| Crystal | Symmetry | Case | Functional | Ionization energy [eV] |
|---|---|---|---|---|
| AgBiS | Pnma, no. 62 | (010) face, 4.4 Å thin film | vdW-DF | 5.1 |